First-principles data

We ran ωB97M-V//ωB97X-D3(BJ) on the gas-phase dissociative electron attachment e⁻ + WO2Me2 → W(O)Me2 + O⁻ (remark: not checked against measurements; a ground state's spin is unsure) and found that its thermochemical onset at 0 K is 6.08 eV.
We ran ωB97M-V//ωB97X-D3(BJ) on gas-phase NH2⁺ formation via e⁻ + ZrF(NH2) → ZrF + NH2⁺ + 2e⁻ (remark: not checked against measurements; a ground state's spin is unsure) and found that its thermochemical onset at 0 K is 15.30 eV.
We ran PBE0-D3(BJ)//ωB97X-D3(BJ) on the gas-phase dissociative ionization e⁻ + PH2(OSiMe3) → PH2 + OSiMe3⁺ (rearranged) + 2 e⁻ (remark: not checked against measurements) and found that its thermochemical onset at 0 K is 9.83 eV.
We ran r²SCAN-D4//ωB97X-D3(BJ) on the gas-phase ion-pair formation e⁻ + Mo(CO)(NO) → Mo(CO)⁺ + NO⁻ + e⁻ (remark: not checked against measurements; a ground state's spin is unsure) and found that its thermochemical onset at 0 K is 9.60 eV.
When the gas-phase DEA reaction MgClBr + e⁻ → MgBr⁻ + Cl is calculated with CCSD(T)//ωB97X-D3(BJ) (remark: not checked against measurements), the thermochemical onset at 0 K is 3.05 eV.
When the gas-phase dissociative ionization e⁻ + LaCl2(NEtMe) → LaCl2 + NEtMe⁺ (rearranged) + 2 e⁻ is calculated with r²SCAN-D4//ωB97X-D3(BJ) (remark: not checked against measurements), the thermochemical onset at 0 K is 8.91 eV.
We ran CCSD(T)//ωB97X-D3(BJ) on the gas-phase dissociative ionization e⁻ + iPr-fmd → (CH3)2CHNCH + NiPr⁺ (rearranged) + 2 e⁻ (parent molecule: the neutral radical of the N,N'-diisopropylformamidinato ligand) (remark: not checked against measurements) and found that its thermochemical onset at 0 K is 10.13 eV.
We ran ωB97M-V//ωB97X-D3(BJ) on the gas-phase dissociative ionization e⁻ + ZrCl4(py) → ZrCl3(py)⁺ + Cl + 2 e⁻ (py: pyridine) (remark: not checked against measurements) and found that its thermochemical onset at 0 K is 10.38 eV.